When monoclinic CdHgO₂ (C2/m) is calculated with r²SCAN, under hydrostatic pressure, the bulk modulus under hydrostatic pressure is 21 GPa.